DFT results

Sn₂Pt₂S₄TeSe₃, two-dimensional structure by PET-OMat-S (machine-learned potential) -> formation energy -0.34 eV per atom
monoclinic InGa₅P₃Sb₃ (space group Cm, #8) by PBE -> formation energy -0.22 eV per atom
VPtSe2Te2 (space group Cm), sheet, 1 layer by vdW-DF-cx (remark: doubtful: it includes the strain energy of another functional's geometry) -> formation energy -0.29 eV per atom
monoclinic ordered In₀.₅Ga₀.₅Sb (space group Cm, #8) by r2SCAN -> formation energy -0.22 eV per atom
TiBiSc2O6 (space group R3) by SevenNet-l3i5 (machine-learned potential) -> formation energy -2.73 eV per atom
rhombohedral PdIr (space group R3̄m, #166) by PET-MAD-S 1.6 (machine-learned potential) -> formation energy 0.03 eV per atom
Y2ScAl2In3N8 (space group Cmm2) by LDA (remark: doubtful: it includes the strain energy of another functional's geometry) -> formation energy -1.07 eV per atom
InGaSe2 (space group Cm), sheet, 1 layer by PBE+D3(BJ) -> formation energy -0.43 eV per atom
BiSbSeTe₂, two-dimensional structure by PBEsol -> formation energy -0.21 eV per atom
L12 AuPd₃ by PBEsol -> formation energy -0.05 eV per atom
orthorhombic Bi₄O₄TeSe (space group Cmmm, #65) by MACE-MPA-0 (machine-learned potential) -> formation energy -1.06 eV per atom
monoclinic ordered Cd₀.₂₅Zn₀.₇₅O (space group Cm, #8) by SevenNet-0 (machine-learned potential) -> formation energy -1.34 eV per atom
rhombohedral SnBiSbTe₄ (space group R3m, #160), two-dimensional structure, layer number N = 1 by SCAN (remark: doubtful: it includes the strain energy of another functional's geometry) -> formation energy -0.14 eV per atom
tetragonal LaNiSi (space group I4₁md, #109) by RPBE (remark: doubtful: it includes the strain energy of another functional's geometry) -> formation energy -0.72 eV per atom
tetragonal Sr₄MoWCr₂O₁₂ (space group I4/mmm, #139) by LDA (remark: not the ground state) -> formation energy -2.88 eV per atom
monoclinic ordered Al₁.₅Ga₀.₅O₃ (space group Cm, #8) by PBE (remark: doubtful: it includes the strain energy of another functional's geometry) -> formation energy -2.63 eV per atom
tetragonal CsScBrCl₂ (space group P4/mmm, #123) by PBEsol -> formation energy -1.92 eV per atom
tetragonal RuCuAl₂ (space group P4/mmm, #123) by PBEsol (remark: doubtful: it includes the strain energy of another functional's geometry) -> formation energy -0.50 eV per atom
monoclinic IrTeSe (space group Cm, #8) by r2SCAN+rVV10 (remark: doubtful: it includes the strain energy of another functional's geometry) -> formation energy -0.36 eV per atom
trigonal Zr₂Sn₂S₇Se (space group P3m1, #156) by LDA (remark: doubtful: it includes the strain energy of another functional's geometry) -> formation energy -1.08 eV per atom
Al3GaN4 (space group Pm-3m) by MACE-MPA-0 (machine-learned potential) -> formation energy -0.92 eV per atom
fluorite-type Al₂Cu by MACE-MPA-0 (machine-learned potential) -> formation energy -0.18 eV per atom; vs lab value: Al2Cu (I4/mcm): formation enthalpy = -9.75 kcal/mol (298 K)
orthorhombic SnS (space group Pnma, #62) by PET-OMAD-S (machine-learned potential) -> formation energy -0.50 eV per atom; vs lab value: formation enthalpy = -100 kJ/mol (298 K)
monoclinic Li₂AlInW₄O₁₆ (space group C2, #5) by MS2 (remark: doubtful: it includes the strain energy of another functional's geometry) -> formation energy -2.27 eV per atom